First-principles data

| Crystal | Symmetry | Case | Functional | Remark | Energetically favoured charge state throughout the gap [e] |
|---|---|---|---|---|---|
| wurtzite GaN | P63mc | oxygen on the nitrogen site neighboring phosphorus on the nitrogen site | HSE | shallow levels aren't counted | 1 |